Simulation summary

Compound  Symmetry  Method  Remark  Formation energy from the elements [eV/atom]
Sn3TaTeSe7  Pm  LDA  doubtful: it includes the strain energy of another functional's geometry  -0.3